{"formula": "MgCd4S5", "sg": "I-4", "xc": "PET-OMat-S (machine-learned potential)", "formation energy from the elements [eV atom⁻¹]": -0.80}
{"formula": "Ca2NH", "sg": "Fd-3m", "xc": "MS2", "formation energy from the elements [eV atom⁻¹]": -0.86}
{"formula": "MnMoNbTa", "sg": "F-43m, cubic", "xc": "GGA-PBEsol", "formation energy from the elements [eV atom⁻¹]": -0.14}
{"formula": "In5Cl3I2", "sg": "C2/m", "xc": "PET-OMat-S (machine-learned potential)", "formation energy from the elements [eV atom⁻¹]": -0.80}
{"formula": "Al2BP3", "sg": "Imm2, orthorhombic", "xc": "r²SCAN", "formation energy from the elements [eV atom⁻¹]": -0.49}
{"formula": "Zn2CdSTe2", "sg": "P3m1, trigonal", "xc": "SevenNet-0 (machine-learned potential)", "formation energy from the elements [eV atom⁻¹]": -0.55}
{"formula": "TaHfCN", "sg": "R-3m, rhombohedral", "xc": "r²SCAN+SOC", "remark": "doubtful: it includes the strain energy of another functional's geometry", "formation energy from the elements [eV atom⁻¹]": -1.23}
{"formula": "TiW3O8", "sg": "P2", "xc": "vdW-DF-cx", "remark": "doubtful: it includes the strain energy of another functional's geometry", "formation energy from the elements [eV atom⁻¹]": -2.34}
{"formula": "TaNbMo2", "sg": "Cmm2", "xc": "r²SCAN+SOC", "remark": "doubtful: it includes the strain energy of another functional's geometry", "formation energy from the elements [eV atom⁻¹]": -0.07}
{"formula": "Ni3PtCoFe3", "sg": "Fmmm, orthorhombic", "xc": "DFT-LDA", "remark": "doubtful: it includes the strain energy of another functional's geometry", "formation energy from the elements [eV atom⁻¹]": -0.03}
{"formula": "RuTa2ZrBa4O12", "sg": "R-3m, rhombohedral", "xc": "HSE", "remark": "doubtful: it includes the strain energy of another functional's geometry", "formation energy from the elements [eV atom⁻¹]": -2.93}
{"formula": "Hg3Pd6Mg3La2Sr", "sg": "F222, orthorhombic", "xc": "r²SCAN", "formation energy from the elements [eV atom⁻¹]": -0.63}
{"formula": "Mn4NbZr", "sg": "P-3m1, trigonal", "xc": "r²SCAN+rVV10", "remark": "doubtful: it includes the strain energy of another functional's geometry", "formation energy from the elements [eV atom⁻¹]": -0.03}
{"formula": "SrN6", "sg": "Fddd, orthorhombic", "experiment": "formation enthalpy = 8.8 kJ/mol (298 K)", "xc": "GGA-PBEsol", "formation energy from the elements [eV atom⁻¹]": -0.27}
{"formula": "Na2HOBr", "sg": "P21/m, monoclinic", "xc": "MACE-MPA-0+D3(BJ) (machine-learned potential)", "formation energy from the elements [eV atom⁻¹]": -1.67}
{"formula": "Bi2Sb4STe8", "sg": "Cm, monoclinic", "xc": "PET-MAD-S 1.6 (machine-learned potential)", "remark": "doubtful: it includes the strain energy of another functional's geometry", "formation energy from the elements [eV atom⁻¹]": -0.20}